wurtzite gallium nitride, complex of a Ca-for-Ga substitution and a Mg-for-Ga substitution, charge -1, spin 1/2, about Cs symmetry, nucleus: Ga with 4 N at 1.93 to 1.94 Å, 1.93 Å from the atom with the most spin, mean of 2 alike
functional: DD-PBE0 on HSE06 geometries
⁶⁹Ga nuclear quadrupole coupling eQV_zz/h: 11.7 MHz
site spin magnetisation (Voronoi-cell integration): -0.006 electrons

β-gallium oxide (space group #12), Li-for-Ga substitution, charge 0, spin 1, on the Ga site with 4 O at a mean 1.84 Å, about C1 symmetry, nucleus: Ga with 6 O at 1.92 to 2.08 Å, 4.41 Å from the atom with the most spin
functional: PBEsol on HSE06 geometries
⁶⁹Ga nuclear quadrupole coupling eQV_zz/h: -7.36 MHz
site spin magnetisation (Voronoi-cell integration): -0.005 electrons